Simulation summary

| compound | space group | theory | result |
|---|---|---|---|
| triclinic Hf₃YF₁₅ | P1̄ | r2SCAN | shortest Hf–F distance 1.98 Å; shortest Y–F distance 2.22 Å |
| Sc4Ni3Ir | Pmmm | r2SCAN | shortest Sc–Ni distance 2.72 Å; shortest Sc–Ir distance 2.74 Å |
| hexagonal Ga₃CuY₃Ge₂ | P6̄2m | r2SCAN | shortest Cu–Ga distance 2.63 Å; shortest Ga–Ge distance 2.76 Å; shortest Y–Cu distance 2.80 Å |
| InGa2Te4 | P-42m | r2SCAN+rVV10 | shortest Ga–Te distance 2.70 Å; shortest In–Te distance 2.82 Å |
| trigonal MnAgNaBr₆ | P312 | r2SCAN+U+rVV10 | shortest Mn–Br distance 2.63 Å; shortest Ag–Br distance 2.67 Å; shortest Na–Br distance 2.95 Å |
| rhombohedral CoZnAc₂O₆ | R3̄ | r2SCAN+U | shortest Co–O distance 1.89 Å; shortest Zn–O distance 2.04 Å; shortest Ac–O distance 2.66 Å |
| tetragonal PdK₂CsF₅ | P4/mbm | r2SCAN | shortest Pd–F distance 1.96 Å; shortest K–F distance 2.62 Å; shortest Cs–F distance 3.11 Å |
| cubic WMgSrRaO₆ | F4̄3m | r2SCAN | shortest W–O distance 1.93 Å; shortest Mg–O distance 2.11 Å; shortest Ra–O distance 2.86 Å; shortest Sr–O distance 2.86 Å |